{"formula": "MoPd5", "sg": "P-62m", "case": "(10-10) surface, 12.4 Å film", "xc": "N12", "remark": "doubtful: it includes the strain energy of another functional's geometry", "E_surf [J/m^2]": 1.86}
{"formula": "Au4Cu", "sg": "I4/mmm", "case": "neutral Au-on-Cu antisite, 25-atom cell, Au-rich", "xc": "r2SCAN", "energy of formation [eV]": 0.20}
{"formula": "BaCuCrTe3", "sg": "P21/m, #11", "xc": "MACE-MPA-0 (machine-learned potential)", "volume per atom [Å^3/atom]": 29.2}
{"formula": "BaLa2O4", "sg": "Cmcm, #63", "case": "P_O (next to 2 Ba and 2 La), 12.5% P substitution", "xc": "HSE06", "calculated electronic gap between occupied and empty levels [eV]": 0.000}
{"formula": "ordered FeGa0.25Al0.75", "sg": "Pmmm, #47", "xc": "MS1", "remark": "doubtful: the cells may be in different spin or electronic states, so their differences needn't come from the stated change", "net spin moment [μB per atom]": 0.35}
{"formula": "Y4N2BrCl5", "sg": "Cm", "xc": "PBEsol", "calculated band gap [eV]": 2.00}
{"formula": "LiSr2Fe2N3", "sg": "C2/c", "case": "Co substituting for Fe, 1 in 8", "xc": "PBEsol", "remark": "doubtful: the moment doesn't fit the electron count, so bands are partly filled on this k-mesh", "electronic density of states near the Fermi level (within about 0.4 eV) [states/eV per atom]": 0.403, "spin polarization P close to the Fermi level [%]": 5.08, "M_tot per cell [Bohr magnetons]": 1.756, "maximum atom-resolved spin moment [Bohr magnetons]": 1.636}
{"formula": "ThCr2Si2-type BaRh2As2", "case": "(1 0 1) facet, slab thickness = 7.7 Å", "xc": "WC", "remark": "doubtful: it includes the strain energy of another functional's geometry", "E_surf [J/m^2]": 1.01}
{"formula": "Mo2V2S3Te5", "sg": "P3m1", "case": "neutral V-on-Te antisite (site 5 of 5), 36-atom cell", "xc": "rVV10", "average nearest-neighbor outward relaxation at the defect site [angstrom]": 0.104, "largest displacement of a host atom [angstrom]": 0.420}
{"formula": "GdLuTi4Ir4", "sg": "Cmmm, #65", "xc": "r2SCAN", "electronic density of states near the Fermi level (within about 0.4 eV) [states/eV per atom]": 0.797, "spin polarization P close to the Fermi level [%]": 2.49, "G_H [GPa]": 35.98, "Hill-averaged Young's modulus [GPa]": 100.3, "highest Γ-point phonon frequency of the simulation cell [cm-1]": 349.2, "maximum atom-resolved spin moment [Bohr magnetons]": 7.320}
{"formula": "Hf2ZrS3Se3", "sg": "P31m, #157", "xc": "rVV10", "formation energy [eV atom⁻¹]": -1.49}
{"formula": "In5GaSb6", "sg": "Cm, #8", "case": "Te_Sb (site 4 of 6), on 1 of 18 sublattice sites", "xc": "PBEsol", "remark": "doubtful", "substitution energy E_sub [eV]": -0.24}
{"formula": "Sc2GeTe", "sg": "R-3m, #166", "case": "O_i^{0}, 28-atom host supercell", "xc": "HSE12s", "electronic density of states near the Fermi level (within about 0.4 eV) [states/eV per atom]": 0.119}
{"formula": "CdHg3Se2Te2", "sg": "R3m, #160", "case": "(11-20) facet, slab thickness = 11.2 Å", "xc": "r2SCAN", "IP [eV]": 5.33}
{"formula": "Hf4Nb2Al3C3", "sg": "C2/c, #15", "case": "C_Al^{0} (site 1 of 2), 24-atom host supercell", "xc": "r2SCAN", "electronic density of states near the Fermi level (within about 0.4 eV) [states/eV per atom]": 0.342}
{"formula": "LaBiTe", "sg": "P4/nmm, #129", "case": "P_Te, on 1 of 8 sublattice sites", "xc": "PBEsol", "substitution energy E_sub [eV]": 1.57}